Formula  Case  Functional  Remark  Result
(0001)-oriented α-Al2O3 with its surface hydroxylated to 15.3 bridging OH per nm²  surface O atom (bonded to H and 2 Al, and to In of the adsorbate; donating 2 H bonds to O; 0.1 Å above the adsorbate-free surface's top heavy atom) beside the adsorbed product of the step O-H* + InMe3 → O-InMe2* + CH4, coverage 0.73 per nm²  HSE06 ΔSCF on r²SCAN+rVV10 geometries  its lab check passed, but had no case like this; the product may have lower forms  O 1s BE (vs. E_vac of the adsorbate-free surface, one-point calibration to experiment) 535.98 eV; oxygen 1s core-electron binding energy shift (ΔCEBE) from the same level in the substrate 1.82 eV
amorphous SiO2 with 4.1 Si-CH3 groups/nm²  surface O atom (bonded to 2 Si, and to Hf of the adsorbate; 1.5 Å below the adsorbate-free surface's top heavy atom; one of 2 alike) beside intact adsorbed HfI4, coverage 0.69 per nm²  r²SCAN ΔSCF on r²SCAN+rVV10 geometries  its lab check passed, but had no case like this; one small patch, and a learned potential made the glass; at best metastable, as a reacted form is lower  O 1s BE (vs. E_vac of the adsorbate-free surface, one-point calibration to experiment) 537.79 eV; oxygen 1s core-electron binding energy shift (ΔCEBE) from the same level in the substrate 0.45 eV; initial-state part of BE(O 1s) − BE(substrate O 1s) 0.80 eV; relaxation contribution to the O 1s chemical shift with respect to the substrate peak -0.35 eV
(-111)-oriented monoclinic HfO2 after surface hydroxylation (2.3 × 10¹⁴ terminal and 2.3 × 10¹⁴ bridging OH groups/cm²)  surface O atom (bonded to 2 H and Hf; donating an H bond to Cl; 0.4 Å above the adsorbate-free surface's top heavy atom) beside intact adsorbed TaCl5, coverage 0.76 per nm²  PBEsol ΔSCF on r²SCAN+rVV10 geometries  its lab check passed, but had no case like this; a bond of the surface opens  O 1s BE (vs. E_vac of the adsorbate-free surface, one-point calibration to experiment) 538.72 eV; oxygen 1s core-electron binding energy shift (ΔCEBE) from the same level in the substrate 3.38 eV
bare a-InGaZnO4  surface O atom (bonded to Ga and In, and to Ga of the adsorbate; 0.3 Å below the adsorbate-free surface's top heavy atom) beside intact adsorbed GaCl3, coverage 0.86 per nm²  PBEsol ΔSCF on r²SCAN+rVV10 geometries  its lab check passed, but had no case like this; one small patch, and a learned potential made the glass; partly dissociated, with a bond stretched by over 18%  O 1s BE (vs. E_vac of the adsorbate-free surface, one-point calibration to experiment) 536.47 eV; oxygen 1s core-electron binding energy shift (ΔCEBE) from the same level in the substrate 0.38 eV
Ru(0001) surface with a 1/4 ML p(2×2) oxygen adlayer in hcp hollow sites  O atom (bonded to C, and to Ru of the surface) of intact adsorbed CO2, coverage 0.99 per nm²  PBEsol ΔSCF on r²SCAN+rVV10 geometries  -  oxygen 1s electron binding energy below the Fermi level after calibration against a single experimental peak 534.16 eV
OH-covered β-Ga2O3(010) (terminal hydroxyl density 5.8 nm⁻², bridging hydroxyl density 5.8 nm⁻²)  surface O atom (bonded to H and Ga, and to Hf of the adsorbate; 0.3 Å below the adsorbate-free surface's top heavy atom) beside the adsorbed product of the step O-H* + Hf(NMe2)4 → O-Hf(NMe2)3* + HNMe2, coverage 0.73 per nm²  HSE06 ΔSCF on r²SCAN+rVV10 geometries  its lab check passed, but had no case like this; the product may have lower forms  O 1s BE (vs. E_vac of the adsorbate-free surface, one-point calibration to experiment) 537.16 eV; oxygen 1s core-electron binding energy shift (ΔCEBE) from the same level in the substrate 1.41 eV
Si0.5Ge0.5(100)-(2×1), with one H on each dimer atom  O atom (in OH; bonded to H, and to Si of the surface; one of 2 alike) of reacted H2O2 (split into 2 × OH (on Si)), coverage 0.82 per nm²  HSE06 ΔSCF on r²SCAN+rVV10 geometries  one random arrangement of the alloy; other products may be lower  O 1s BE (vs. E_vac of the adsorbate-free surface, one-point calibration to experiment) 536.61 eV
silicon (100) surface (2×1) whose dimers each carry one hydrogen atom and one OH group, with all the groups on the same side of the row  O atom (in C3H6O2; bonded to C, and to Si of the surface) of reacted EtCOOH (inserted into a surface Si-Si bond), coverage 0.85 per nm²  HSE06 ΔSCF on r²SCAN+rVV10 geometries  other products may be lower  O 1s BE (vs. E_vac of the adsorbate-free surface, one-point calibration to experiment) 536.31 eV